First-principles data

formula	space group	system	method	remark	isotropic HFCC for lanthanum-139 [MHz]	anisotropic ¹³⁹La hyperfine coupling constant b (A∥ = a + 2b) [MHz]
monoclinic zirconium dioxide	P21/c	La_Zr-Cl_O pair, charge +1, spin 1/2, on the O site with 3 Zr at a mean 2.09 Å, about C1 symmetry, nucleus: La with 6 O at 2.25 to 2.46 Å and 1 Cl at 2.84 Å, part of the defect, 3.75 Å from the atom with the most spin	HSE06	this charge is never the stable one; the isotropic part lacks core polarization	-0.92	-0.30
hexagonal lanthana	P-3m1	vanadium replacing La, charge +1, spin 1/2, about Cs symmetry, nucleus: La with 7 O at 2.32 to 2.73 Å, 3.39 Å from the atom with the most spin	HSE06	hardly checked against measurements for such a metal; the isotropic part lacks core polarization	42.6	2.16
ordered Hf0.5Zr0.5O2	Pc	La_Hf-F_O pair, polar orthorhombic phase, Hf and Zr in alternate (001) planes, charge -1, spin 1/2, on the O site with 1 Hf and 2 Zr at a mean 2.11 Å, about C1 symmetry, nucleus: La with 7 O at 2.21 to 2.82 Å and 1 F at 2.44 Å, part of the defect, 3.83 Å from the atom with the most spin	PBEsol on HSE06 geometries	hardly checked against measurements for such a metal; the isotropic part lacks core polarization	-0.14	0.46
m-hafnia	-	Cu_i-La_Hf pair, charge +1, spin 1/2, about C1 symmetry, nucleus: La with 7 O at 2.23 to 2.46 Å, part of the defect, 3.07 Å from the atom with the most spin	HSE06	hardly checked against measurements for such a metal; the isotropic part lacks core polarization	-4.59	0.50
ZrSiO4	I41/amd	La on Zr's site, charge 0, spin 1/2, about C1 symmetry, nucleus: La with 8 O at 2.32 to 2.48 Å, part of the defect, 4.87 Å from the atom with the most spin	DD-PBE0 on HSE06 geometries	the defect's images may have set the spin's place; the isotropic part lacks core polarization	11.9	7.10
HfSiO4	I41/amd	Al on Si's site next to La on Hf's site, charge -1, spin 1/2, about C1 symmetry, nucleus: La with 8 O at 2.30 to 2.48 Å, part of the defect, 4.8 Å from the atom with the most spin	DD-PBE0 on HSE06 geometries	the isotropic part lacks core polarization	27.6	11.0
alpha-aluminum oxide	-	La_Al-La_Al pair, charge +1, spin 1/2, about C1 symmetry, nucleus: La with 10 O at 2.11 to 3.05 Å, part of the defect, 2.64 Å from the atom with the most spin	r2SCAN on HSE06 geometries	the isotropic part lacks core polarization	-18.1	7.79